[DFT-r2SCAN] missing oxygen atom with 2 added hydrogen atoms near the interface of o-Hf0.5Zr0.5O2(100) on a-SiO2, 0.7 Å beyond interface 1, inside orthorhombic Hf0.5Zr0.5O2 (remark: one site in one model; a lower state of another sort isn't counted; not checked against measurements): binding energy (positive if bound) relative to 2 separate atoms of interstitial H 6.2 Å into the orthorhombic Hf0.5Zr0.5O2 (Fermi level at mid-gap of orthorhombic Hf0.5Zr0.5O2) = 1.23 eV